Ga3N2As (space group R32) was studied in r2SCAN+rVV10, where its a-axis length equals 5.573 angstrom, its unit-cell edge length c equals 27.34 angstrom, its mass density equals 4.229 g/cm³ and its nearest-neighbor distance averaged over all atoms equals 1.934 angstrom.
Within rVV10, CO$_2$ (space group Pbcn) (under 6 GPa) (remark: doubtful) is found to have a hole conductivity effective mass (directional harmonic mean) of 2.036 m_e.
Within rev-vdW-DF2, WHf2S4Se2 (space group P3m1) is found to have an atomic volume of 22.0 Å^3/atom.
BaAgAl6 (space group P4/mmm) was studied in r2SCAN, where its atomic volume equals 21.5 Å^3/atom.
Within LDA, Fe2BC3 (space group Fmm2) (on the lattice of Ru2BC3) is found to have a net magnetic moment μ of 0.72 Bohr magnetons per atom.
Within PBEsol+D3(BJ), Mg$_2$HgZnS$_4$ (space group Cm) (biaxially strained by -3% in the (010) plane) is found to have a strain energy E$_s$ of 10.33 meV per atom and a direction-averaged in-plane stress σ$_{ip}$ (positive for tension) of -2.493 GPa.
Y$_2$TaNbO$_8$ (space group P2) was studied in optB88-vdW, where its calculated E$_g$^dir equals 3.794 eV.
Within optB86b-vdW, Ba$_2$MnNiAs$_2$N (space group P1) (up-up-down magnetic order) is found to have a near-Fermi-level density of states (DOS, window half-width ≈ 0.4 eV) of 0.522 states/eV per atom, a near-E$_F$ spin polarization of 2.65 % and a largest atomic spin magnetic moment of 1.463 Bohr magnetons.
CeWO$_4$ (space group C2/c) was studied in CHGNet 0.3.0 (machine-learned potential), where its bulk modulus equals 98 GPa.
Within LDA, Au5NiP (space group P4/mmm) is found to have a near-Fermi-level density of states (DOS, window half-width ≈ 0.2 eV) of 0.575 states/eV per atom.
Within LDA, V$_6$CrOsRu$_4$ (space group Immm) is found to have a near-Fermi-level density of states (DOS, window half-width ≈ 0.4 eV) of 1.115 states/eV per atom.
CsCdBiBr$_6$ (space group P312) was studied in PBEsol (remark: doubtful), where its hole conductivity effective mass (directional harmonic mean) equals 5.963 m_e.
Within PET-OMAD-S (machine-learned potential), Ti$_5$ZnCd$_2$ (space group I4/mmm) (remark: without LO-TO splitting) is found to have a highest Γ-point phonon frequency of 272 cm-1.
AgCu2AsTe3S (space group Cm) was studied in HSE06 (remark: doubtful), where its calculated E$_{gap}$ equals 0.27 eV.
Within TPSS, ScAl$_6$BAs$_8$ (space group P3m1) is found to have a calculated E$_{gap}$ of 0.26 eV.
Within PBEsol, cubic pyrochlore Ca$_2$Ta$_2$O$_7$ (uniaxial strain ε = -0.8% along [111]) is found to have a m$_e$* of 0.68 m_e.